Q: What does PBE0-D3(BJ)//ωB97X-D3(BJ) give for the gas-phase dissociative electron attachment e⁻ + ZnEt(NMe2) → Zn(NMe2) + C2H5⁻ (remark: not checked against measurements)?
A: The thermochemical threshold energy at 0 K is 3.23 eV.